Simulation summary

PBE predicts that Li2SiN2 [I4/mmm] has a direction-averaged hole mass mh (harmonic mean) of 1.236 m₀.

LDA predicts that Ga2InN3 [I-4m2] has a direction-averaged hole mass mh (harmonic mean) of 0.251 m₀.

PBEsol gives CsO [P63/mmc] (remark: doubtful) a direction-averaged hole mass mh (harmonic mean) of 1.576 m₀.

AM05 gives ordered Ge0.25Si0.75 [P3m1] a direction-averaged hole mass mh (harmonic mean) of 0.203 m₀.